Computed values

According to DFT-LDA, In4Sb3N (space group P-43m, #215) has an electronic density of states near the Fermi level (within about 0.4 eV) of 0.386 states/eV per atom and an energy relative to the composition-weighted average of InSb and InN in their F-43m forms of 194.7 meV atom⁻¹.

At the SOGGA level, ordered BaCa4Zn0.5Cd0.5 (space group I4/mmm, #139) shows an electronic density of states near the Fermi level (within about 0.4 eV) of 1.158 states/eV per atom and an energy relative to the composition-weighted average of BaCa4Zn and BaCa4Cd in their P4/mmm forms of 2.341 meV atom⁻¹.

At the HSE level, TiS (space group P-6m2, #187) shows an electronic density of states near the Fermi level (within about 0.4 eV) of 0.131 states/eV per atom.

According to LDA+U, NbCs2F4 (space group I4/mmm, #139) has an electronic density of states near the Fermi level (within about 0.4 eV) of 0.772 states/eV per atom.

According to GGA-PBEsol, Sb2AsSe (space group C2/m, #12) (remark: doubtful: the cells may differ in a second way, such as a distortion that only some of them made, so their differences needn't come from the stated change) has an electronic density of states near the Fermi level (within about 0.4 eV) of 0.480 states/eV per atom and a maximum phonon frequency at Γ (simulation cell) of 153.3 1/cm.

At the rVV10 level, V3S2Se3Te (space group Cm, #8) shows an electronic density of states near the Fermi level (within about 0.4 eV) of 0.508 states/eV per atom, a spin polarisation in the vicinity of the Fermi level of -31.95 % and a maximum local spin moment of 0.785 Bohr magnetons.

According to TASK, Sn3In5Au2 (space group P1, #1) (remark: doubtful) has an electronic density of states near the Fermi level (within about 0.4 eV) of 0.357 states/eV per atom.

According to HISS, Ag6TeS6 (space group R-3m) has an electronic density of states near the Fermi level (within about 0.4 eV) of 0.113 states/eV per atom.

At the DFT-LDA level, TaNbPt2Pd8 (space group C2/m) (+1.5% uniaxial strain along [100]) shows an electronic density of states near the Fermi level (within about 0.4 eV) of 0.669 states/eV per atom.

At the r2SCAN+D4 level, Ga2In5Sb7 (space group R3m, #160) shows an electronic density of states near the Fermi level (within about 0.4 eV) of 0.053 states/eV per atom.

According to optB88-vdW, ordered Ba0.5Sr0.5MgSi0.25Ge0.75 (space group I4mm, #107) has an electronic density of states near the Fermi level (within about 0.4 eV) of 0.157 states/eV per atom.

At the r²SCAN level, TiPtNiZn (space group F222) (remark: doubtful: the average over energy may be far from the value at the Fermi level itself, and can even change the other way) shows an electronic density of states near the Fermi level (within about 0.4 eV) of 0.591 states/eV per atom.

At the r2SCAN+rVV10 level, Sn3Ge2Si7 (space group Cm, #8) shows an electronic density of states near the Fermi level (within about 0.4 eV) of 0.075 states/eV per atom.

At the r²SCAN level, Ge2SnTe4 (space group C2/m) shows an electronic density of states near the Fermi level (within about 0.4 eV) of 0.374 states/eV per atom.

According to r2SCAN+rVV10, V2Se (space group P4/nmm, #129) has an electronic density of states near the Fermi level (within about 0.4 eV) of 0.760 states/eV per atom.

According to rVV10, VNb5C6 (space group P-3m1, #164) has an electronic density of states near the Fermi level (within about 0.4 eV) of 0.419 states/eV per atom.